Computed values

According to DLPNO-CCSD(T)/CBS//B3LYP-D4 plus ωB97M-V/SMD solvation, neutral Si–O bond hydrolysis in Si(OH)3–OSiH3 (SiO2 cluster model) in water (pure water, 3 explicit water molecules added, via the associative pathway) (remark: this method missed its lab check) has an overall free-energy barrier ΔG‡ (25 °C, largest climb from the reactants or any earlier minimum) of 95.3 kJ mol⁻¹ and a common logarithm of the transition-state theory (TST) rate per bond per second in pure water at 25 °C of -3.9.

According to LC-ωPBE-D3(BJ)/SMD//B3LYP-D4, the aqueous etch step in which water breaks the Si-H bond of SiGe (modeled as the cluster Si(GeH3)3-H) (pure water, 3 explicit water molecules added, via the associative pathway) (remark: this method missed its lab check) has an overall free-energy barrier ΔG‡ (25 °C, largest climb from the reactants or any earlier minimum) of 145.9 kJ mol⁻¹ and a common logarithm of the transition-state theory (TST) rate per bond per second in pure water at 25 °C of -12.8.

At the r²SCAN-D4/SMD//B3LYP-D4 level, the aqueous cleavage of the Si-O bond of SiF2-O in the ring SiF2O(SiH2O)3 (a cluster model of SiO2) by water (pure water, 3 explicit water molecules added, via the associative pathway) (remark: this method missed its lab check) shows an overall free-energy barrier ΔG‡ (25 °C, largest climb from the reactants or any earlier minimum) of 38.4 kJ mol⁻¹ and a common logarithm of the transition-state theory (TST) rate per bond per second in pure water at 25 °C of 6.1.

According to LC-ωPBE-D3(BJ)/SMD//B3LYP-D4, HF-induced splitting of Al(OH)2(H2O)-NHAl(OH)2(H2O) (AlN model cluster) at its Al–N bond with H3O⁺ as co-reactant under aqueous conditions (3 additional explicit water molecules, 1 M preassociated etchant, incoming ligand binds to the metal first) (remark: this method missed its lab check; the metal has fewer neighbors than in many solids, so may react far more easily than its film; the metal may hold too few waters; ωB97M-V's barriers on metals are below measured ones; forms with a further bridge, which can be much lower, were left out) has an overall free-energy barrier ΔG‡ (25 °C, largest climb from the reactants or any earlier minimum) of 80.8 kJ mol⁻¹ and a log10 of the Eyring rate constant per bond (s⁻¹) at 25 °C and 1 M preassociated etchant of -1.4.

According to ωB97M-V/SMD//B3LYP-D4, neutral Si–O bond hydrolysis in SiF3–OSiF3 (SiO2 cluster model) in water (pure water, 3 explicit water molecules added, via the associative pathway) (remark: this method missed its lab check) has a Gibbs free energy of activation ΔG‡ at 25 °C for the greatest climb from the reactants or any previously reached minimum (whether or not on the path) of 32.8 kJ mol⁻¹ and a common logarithm of the transition-state theory (TST) rate per bond per second in pure water at 25 °C of 7.0.

At the LC-ωPBE-D3(BJ)/SMD//B3LYP-D4 level, HF2⁻-mediated Si–Ge bond scission in the SiGe model cluster Si(GeH3)2(OH)-GeH3 in water (with 3 extra explicit water molecules and 1 M etchant, via an associative route) (remark: this method missed its lab check; ωB97M-V's barriers for Ge and SiGe are far above those from measured etch rates) shows an overall free-energy barrier ΔG‡ (25 °C, largest climb from the reactants or any earlier minimum) of 84.9 kJ mol⁻¹ and a log₁₀(k_TST/s⁻¹) per bond (25 °C, [etchant] = 1 M) of -2.1.

At the ωB97M-V/SMD//B3LYP-D4 level, OH⁻-mediated Si–O bond scission in the SiO2 model cluster Si(OH)F2-OSiH3 in water (with 3 extra explicit water molecules and 1 M etchant, via an associative route) (remark: this method missed its lab check) shows an overall free-energy barrier ΔG‡ (25 °C, largest climb from the reactants or any earlier minimum) of 62.2 kJ mol⁻¹ and a log₁₀(k_TST/s⁻¹) per bond (25 °C, [etchant] = 1 M) of 1.9.

At the ωB97M-V/C-PCM//B3LYP-D4 level, F⁻-assisted hydrolysis of the Si–O bond in Si(OSiH3)F2-OSiH3 (SiO2 cluster model) in aqueous solution (with 3 extra explicit water molecules and 1 M etchant, via an associative route) (remark: this method missed its lab check) shows an overall free-energy barrier ΔG‡ (25 °C, largest climb from the reactants or any earlier minimum) of 41.5 kJ mol⁻¹ and a log₁₀(k_TST/s⁻¹) per bond (25 °C, [etchant] = 1 M) of 5.5.

At the PBE0-D3(BJ)/SMD//B3LYP-D4 level, Si–H oxidation in Si(SiH3)3–H (Si model cluster) by ClO⁻(aq) (microsolvated by 3 additional H2O, c(etchant) = 1 mol/L, oxidation in multiple steps) (remark: this method missed its lab check) shows an overall free-energy barrier ΔG‡ (25 °C, largest climb from the reactants or any earlier minimum) of 78.4 kJ mol⁻¹ and a log₁₀(k_TST/s⁻¹) per bond (25 °C, [etchant] = 1 M) of -0.9.

According to ωB97M-V/SMD//B3LYP-D4, H2PO4⁻-mediated Al–N bond scission in the AlN model cluster Al(OH)2(H2O)-NHAl(OH)2(H2O) in water (extra explicit H2O: 3, etchant: 1 mol/L, path: alternative to lowest found, mechanism: metal binds incoming group first) (remark: this method missed its lab check; the metal has fewer neighbors than in many solids, so may react far more easily than its film; the metal may hold too few waters; ωB97M-V's barriers on metals are below measured ones; forms with a further bridge, which can be much lower, were left out) has an overall free-energy barrier ΔG‡ (25 °C, largest climb from the reactants or any earlier minimum) of 44.0 kJ mol⁻¹.

At the ωB97M-V/C-PCM//B3LYP-D4 level, the SiH2F-GeH3 + H2O2 reaction in water (Si–Ge bond oxidation, cluster model of SiGe) (microsolvated by 3 additional H2O, c(etchant) = 1 mol/L, oxidation in multiple steps) (remark: this method missed its lab check; ωB97M-V's barriers for Ge and SiGe are far above those from measured etch rates) shows an overall free-energy barrier ΔG‡ (25 °C, largest climb from the reactants or any earlier minimum) of 90.6 kJ mol⁻¹ and a log₁₀(k_TST/s⁻¹) per bond (25 °C, [etchant] = 1 M) of -3.1.

At the PBE0-D3(BJ)/SMD//B3LYP-D4 level, aqueous-phase H3O⁺-mediated hydrolysis of the Si–O linkage in phosphosilicate glass modeled as the SiF3-OPO(OH)2 cluster (with 3 extra explicit water molecules and 1 M etchant, via an associative route) (remark: this method missed its lab check; probably too high, as the hydronium must stay beside the bond) shows a Gibbs free energy of activation ΔG‡ at 25 °C for the greatest climb from the reactants or any previously reached minimum (whether or not on the path) of 29.9 kJ mol⁻¹ and a log₁₀(k_TST/s⁻¹) per bond (25 °C, [etchant] = 1 M) of 7.5.

At the r²SCAN-D4/SMD//B3LYP-D4 level, neutral Zr–O bond hydrolysis in Zr(OH)2F–OZr(OH)3 (ZrO2 cluster model) in water (microsolvated by 3 additional waters, hydrolysis in pure water) (remark: this method missed its lab check; the metal has fewer neighbors than in many solids, so may react far more easily than its film; the metal may hold too few waters; ωB97M-V's barriers on metals are below measured ones; forms with a further bridge, which can be much lower, were left out) shows an overall free-energy barrier ΔG‡ (25 °C, largest climb from the reactants or any earlier minimum) of 48.3 kJ mol⁻¹ and a common logarithm of the transition-state theory (TST) rate per bond per second in pure water at 25 °C of 4.3.

According to ωB97M-V/SMD//B3LYP-D4, the aqueous cleavage of the Si-O bond of Si(CH3)2(OSi(CH3)3)-OSi(CH3)3 by OH⁻ (3 further explicit waters, etchant at 1 mol/L, associative path) (remark: this method missed its lab check) has an overall free-energy barrier ΔG‡ (25 °C, largest climb from the reactants or any earlier minimum) of 87.4 kJ mol⁻¹, a log₁₀(k_TST/s⁻¹) per bond (25 °C, [etchant] = 1 M) of -2.5 and a per-bond log_10(k_TST/L mol⁻¹ s⁻¹) at 25 °C in the dilute limit of -2.5.

At the PBE0-D3(BJ)/SMD//B3LYP-D4 level, aqueous-phase rupture of the Si–O linkage by the OH⁻ ion in tin silicate modeled as the cluster Si(OH)3-OSn(OH)3 (plus 3 explicit H2O, etchant conc. 1 M, proceeding associatively on a path other than the lowest found) (remark: this method missed its lab check; the metal has fewer neighbors than in many solids, so may react far more easily than its film; the metal may hold too few waters; forms with a further bridge, which can be much lower, were left out) shows an overall free-energy barrier ΔG‡ (25 °C, largest climb from the reactants or any earlier minimum) of 104.0 kJ mol⁻¹.

At the PBE0-D3(BJ)/SMD//B3LYP-D4 level, HF-induced splitting of GeF3-SnH3 (GeSn model cluster) at its Ge–Sn bond under aqueous conditions (with 3 extra explicit water molecules and 1 M etchant, via an associative route) (remark: this method missed its lab check) shows an overall free-energy barrier ΔG‡ (25 °C, largest climb from the reactants or any earlier minimum) of 182.9 kJ mol⁻¹ and a log₁₀(k_TST/s⁻¹) per bond (25 °C, [etchant] = 1 M) of -19.3.

According to r²SCAN-D4/SMD//B3LYP-D4, the aqueous cleavage of the Ge-Ge bond of GeH2(GeH3)-GeH3 (a cluster model of germanium) by HF with H3O⁺ (3 further explicit waters, etchant at 1 mol/L, its parts already together, direct path with no adduct) (remark: this method missed its lab check; ωB97M-V's barriers for Ge and SiGe are far above those from measured etch rates) has an overall free-energy barrier ΔG‡ (25 °C, largest climb from the reactants or any earlier minimum) of 173.5 kJ mol⁻¹ and a log10 of the Eyring rate constant per bond (s⁻¹) at 25 °C and 1 M preassociated etchant of -17.6.

At the PBE0-D3(BJ)/SMD//B3LYP-D4 level, the aqueous cleavage of the Ti-N bond of Ti(OOH)(OH)2-NHTi(OH)3 (a cluster model of titanium nitride in peroxide) by H2O2 (keeping its O-O bond) (pathway with the entering group first bound to the metal, at 1 M etchant with 3 more explicit waters) (remark: this method missed its lab check; the metal has fewer neighbors than in many solids, so may react far more easily than its film; the metal may hold too few waters; ωB97M-V's barriers on metals are below measured ones; forms with a further bridge, which can be much lower, were left out) shows an overall free-energy barrier ΔG‡ (25 °C, largest climb from the reactants or any earlier minimum) of 63.9 kJ mol⁻¹ and a log₁₀(k_TST/s⁻¹) per bond (25 °C, [etchant] = 1 M) of 1.6.

According to r²SCAN-D4/SMD//B3LYP-D4, the aqueous cleavage of the Si-O bond of SiH(SiH3)2-OH (a cluster model of silicon) by F⁻ (with 3 extra explicit water molecules and 1 M etchant, via an associative route) (remark: this method missed its lab check) has an overall free-energy barrier ΔG‡ (25 °C, largest climb from the reactants or any earlier minimum) of 75.9 kJ mol⁻¹ and a log₁₀(k_TST/s⁻¹) per bond (25 °C, [etchant] = 1 M) of -0.5.

According to LC-ωPBE-D3(BJ)/SMD//B3LYP-D4, NH3-induced splitting of In(OH)2(H2O)-OIn(OH)2(H2O) (In2O3 model cluster) at its In–O bond under aqueous conditions (pathway with the entering group first bound to the metal, at 1 M etchant with 3 more explicit waters) (remark: this method missed its lab check; the metal has fewer neighbors than in many solids, so may react far more easily than its film; the metal may hold too few waters; ωB97M-V's barriers on metals are below measured ones; forms with a further bridge, which can be much lower, were left out) has an overall free-energy barrier ΔG‡ (25 °C, largest climb from the reactants or any earlier minimum) of 40.9 kJ mol⁻¹ and a log₁₀(k_TST/s⁻¹) per bond (25 °C, [etchant] = 1 M) of 5.6.

At the PBE0-D3(BJ)/SMD//B3LYP-D4 level, the aqueous oxidation of the Ge-Ge bond of Ge(SiH3)2(OH)-GeH3 (a cluster model of SiGe) by H2O2 (3 further explicit waters, etchant at 1 mol/L, one-step oxidation) (remark: this method missed its lab check; B3LYP-D4 and ωB97M-V disagree, so the saddle may be misplaced; ωB97M-V's barriers for Ge and SiGe are far above those from measured etch rates) shows an overall free-energy barrier ΔG‡ (25 °C, largest climb from the reactants or any earlier minimum) of 137.1 kJ mol⁻¹ and a log₁₀(k_TST/s⁻¹) per bond (25 °C, [etchant] = 1 M) of -11.2.

At the PBE0-D3(BJ)/SMD//B3LYP-D4 level, Si-O scission by HF with H3PO4 (aqueous, SiO2 modeled as the cluster Si(OSiH3)3-OH) (explicit solvation by 3 extra waters, 1 molar etchant in preassociated form, associative channel) (remark: this method missed its lab check) shows an overall free-energy barrier ΔG‡ (25 °C, largest climb from the reactants or any earlier minimum) of 58.7 kJ mol⁻¹ and a log10 of the Eyring rate constant per bond (s⁻¹) at 25 °C and 1 M preassociated etchant of 2.5.

At the ωB97M-V/SMD//B3LYP-D4 level, the splitting of the silicon model compound SiH2(OH)-SiH2OH at the Si-Si bond by the OH⁻ anion in water (with 3 extra explicit water molecules and 1 M etchant, via an associative route) (remark: this method missed its lab check) shows an overall free-energy barrier ΔG‡ (25 °C, largest climb from the reactants or any earlier minimum) of 42.8 kJ mol⁻¹, a log₁₀(k_TST/s⁻¹) per bond (25 °C, [etchant] = 1 M) of 5.3 and a per-bond log_10(k_TST/L mol⁻¹ s⁻¹) at 25 °C in the dilute limit of 8.3.

At the ωB97M-V/C-PCM//B3LYP-D4 level, the aqueous cleavage of the Si-C bond of Si(OH)3-CH2NH2 (a cluster model of a low-k film, as made or after a plasma) by HF (3 further explicit waters, etchant at 1 mol/L, associative path) (remark: this method missed its lab check) shows an overall free-energy barrier ΔG‡ (25 °C, largest climb from the reactants or any earlier minimum) of 103.5 kJ mol⁻¹ and a log₁₀(k_TST/s⁻¹) per bond (25 °C, [etchant] = 1 M) of -5.3.